DFT results

- ordered MoP$_{1.5}$As$_{0.5}$ (Cm, #8): r²SCAN+SOC (remark: doubtful: it includes the strain energy of another functional's geometry) ΔE$_f$ -0.49 eV per atom
- MgLaPtIn$_3$ (Pmma, #51): PBEsol a 8.298 angstrom, lattice parameter b 4.352 angstrom, c 7.502 angstrom, mass density 8.615 g/cm3, mean distance to the closest neighbouring atom 2.791 angstrom, average distance from La to its 13 nearest neighbors 3.428 angstrom